DFT results

crystal & space group & system & method & remark & result \\
\hline
TiWAl & I4mm & - & rev-vdW-DF2 & - & N(E) within ~0.2 eV of E_F 1.043 states/eV per atom; average electron speed at the Fermi level 2.354 10⁵ m/s \\
MnFeInGa & Pmmm & - & optB88-vdW & - & N(E) within ~0.2 eV of E_F 0.780 states/eV per atom; average electron speed at the Fermi level 3.225 10⁵ m/s; spin polarization near E_F -42.19 %; max. atomic spin moment m_s 2.796 μ_B \\
NiCu2 & P-3m1 & +0.75% uniaxial strain along [11-20] & SCAN & - & N(E) within ~0.2 eV of E_F 0.571 states/eV per atom; average electron speed at the Fermi level 4.979 10⁵ m/s \\
LuRuSn & P4/nmm & - & PBEsol+SOC & - & N(E) within ~0.2 eV of E_F 0.631 states/eV per atom \\
thorium mononitride & Fm-3m & lattice parameters set to ScN values & DFT-r2SCAN & - & N(E) within ~0.2 eV of E_F 0.360 states/eV per atom; average electron speed at the Fermi level 10.19 10⁵ m/s \\
Mg3Sc3Zn2Al & P-62m & - & DFT-PBEsol & doubtful & N(E) within ~0.2 eV of E_F 0.743 states/eV per atom \\
Ti4GaSiN2 & P-6m2 & - & DFT (LDA) & - & N(E) within ~0.2 eV of E_F 0.483 states/eV per atom \\
strontium disilicide & P63/mmc & - & OFR2 & - & N(E) within ~0.2 eV of E_F 0.272 states/eV per atom; energy relative to the I41/amd phase 36.26 meV/atom \\
La6LuScO2 & Fm-3m & -1% biaxial strain in the (001) plane & DFT-r2SCAN & - & N(E) within ~0.2 eV of E_F 0.822 states/eV per atom; strain energy per atom 1.687 meV/atom; average in-plane normal stress (+ tensile, − compressive) -0.995 GPa \\
YGaSi2 & P4/mmm & lattice parameters set to YGaAl2 values & MS-B86bl & - & N(E) within ~0.2 eV of E_F 0.360 states/eV per atom \\
YRuZnSi2 & I-4m2 & - & LDA (VWN) & - & N(E) within ~0.2 eV of E_F 0.690 states/eV per atom \\
CoV & Pm-3m & - & optB88-vdW+SOC & - & N(E) within ~0.2 eV of E_F 1.086 states/eV per atom; max. atomic spin moment m_s 1.175 μ_B; maximum absolute local orbital moment 0.039 μ_B \\
ScSnTe & P4/nmm & - & r2SCAN+SOC & - & N(E) within ~0.2 eV of E_F 0.462 states/eV per atom \\
titanium(IV) sulfide & I41/amd & - & vdW-DF-cx & - & N(E) within ~0.2 eV of E_F 0.257 states/eV per atom \\
TiCu2Ga & F-43m & - & r2SCAN+SOC & - & N(E) within ~0.2 eV of E_F 0.486 states/eV per atom; average electron speed at the Fermi level 4.012 10⁵ m/s; energy relative to the Fm-3m phase 62.60 meV/atom \\
MoV2C2 & R-3m & on the lattice of TiV2C2 & DFT-HSE06 & - & N(E) within ~0.2 eV of E_F 0.547 states/eV per atom \\
Zn7Al & Fm-3m & - & DFT-r2SCAN & - & N(E) within ~0.2 eV of E_F 0.260 states/eV per atom \\
AlLa2Y & I-4m2 & - & DFT-PBEsol & doubtful: the average over energy may be far from the value at the Fermi level itself, and can even change the other way & N(E) within ~0.2 eV of E_F 1.369 states/eV per atom \\
CsAgAsCl6 & C2 & +0.5% uniaxial deformation along [001] & r2SCAN+SOC & doubtful: the average over energy may be far from the value at the Fermi level itself, and can even change the other way & N(E) within ~0.2 eV of E_F 0.581 states/eV per atom \\
La2ZrNbGe2 & Immm & - & DFT-r2SCAN & - & N(E) within ~0.2 eV of E_F 0.927 states/eV per atom \\
CdRuPdIn & F-43m & - & AM05 & - & N(E) within ~0.2 eV of E_F 0.449 states/eV per atom; average electron speed at the Fermi level 4.940 10⁵ m/s; G_VRH 64.01 GPa; Hill-averaged Young's modulus 169.4 GPa; elastic stiffness coefficient c11 206.2 GPa; elastic stiffness coefficient c12 136.9 GPa \\
AuZn5 & P-62m & -1% biaxial strain in the (0001) plane & DFT-r2SCAN & - & N(E) within ~0.2 eV of E_F 0.177 states/eV per atom; strain energy per atom 1.951 meV/atom; average in-plane normal stress (+ tensile, − compressive) -1.962 GPa \\
ZrPSe & Immm & - & r2SCAN+SOC & - & N(E) within ~0.2 eV of E_F 0.168 states/eV per atom \\
CoCuAl2 & Fm-3m & on the lattice of IrCuAl2 & optB88-vdW & - & N(E) within ~0.2 eV of E_F 0.595 states/eV per atom; average electron speed at the Fermi level 5.074 10⁵ m/s; max. atomic spin moment m_s 0.000 μ_B \\